Task: estimate the LAK with a full core hole on r2SCAN geometries result for an O atom (of a hydroxyl; neighbours Zn at 1.96 Å (which has 4 O), In at 2.13 Å (5 O); H at 0.966 Å; 0.97 Å from the defect) at interstitial H (charge +1; as a hydroxyl; nearest metals Zn at 2.5 Å, In at 2.7 Å, Ga at 3.2 Å, Ga at 3.4 Å and Zn at 3.5 Å) in underdense amorphous InGaZnO4 of density 5.24 g/cm³ (broadening = 1 eV, energy calibrated to expt. ZnO peak) (remark: not checked against measurements; a learned potential made the glass).
Answer: X-ray absorption cross-section σ at O K-edge peak 1 of 4 1.54 Mb, absolute height of the 2nd of 4 peaks in the oxygen K-edge absorption spectrum 0.68 Mb, O K-edge XANES intensity at the top of peak 3 of 4 (as a cross section) 0.47 Mb and O K-edge XAS peak cross-section (peak 4 of 4) 0.53 Mb

Task: estimate the r2SCAN with a full core hole result for an O atom (neighbours Ga at 1.91 Å (which has 5 O), In at 2.13 Å (5 O), Zn at 2.17 Å (4 O), In at 2.30 Å (6 O)) in amorphous In-Ga-Zn oxide (In:Ga:Zn = 2:1:2) (defect-free, quenched sample 7, 1 eV broadening, energy scale calibrated to ZnO's measured peak) (remark: not checked against measurements; a learned potential made the glass).
Answer: X-ray absorption cross-section σ at O K-edge peak 1 of 2 1.33 Mb and absolute height of the 2nd of 2 peaks in the oxygen K-edge absorption spectrum 0.73 Mb